r2SCAN predicts that neutral B in an interstitial position (B_{i}) in La2Zn4Ga3Sn [No. 115] (30-atom cell) has a largest displacement magnitude among host-lattice atoms of 0.442 angstrom.
r2SCAN predicts that neutral B in an interstitial position (B_{i}) in Ag3GaTe4 [No. 121] (32-atom cell) has a largest displacement magnitude among host-lattice atoms of 1.968 angstrom.
r2SCAN gives neutral C in an interstitial position (C_{i}) in Y3N2 [No. 166] (35-atom cell) a largest displacement magnitude among host-lattice atoms of 0.138 angstrom.
r2SCAN predicts that neutral antisite Al on the Ag sublattice (Al_{Ag}) (next to 6 Ag, 1 Al and 7 Mg) in Mg5Ag6Al [No. 12] (24-atom cell) has a largest displacement magnitude among host-lattice atoms of 0.075 angstrom.
r2SCAN predicts that the neutral Fe self-interstitial (Fe_{i}) in Y3Fe2Ge7 [No. 10] (24-atom cell) has a largest displacement magnitude among host-lattice atoms of 0.343 angstrom.
r2SCAN predicts that the neutral O self-interstitial (O_{i}) in VTaO4 [No. 13] (24-atom cell) has a largest displacement magnitude among host-lattice atoms of 0.515 angstrom.
PBEsol gives neutral C in an interstitial position (C_{i}) in Ba4AgGe [No. 15] (24-atom cell) a largest displacement magnitude among host-lattice atoms of 0.649 angstrom.
r2SCAN predicts that a neutral Ca interstitial in Sr2CaP4 [Cc] (28-atom cell) has a largest displacement magnitude among host-lattice atoms of 0.923 angstrom.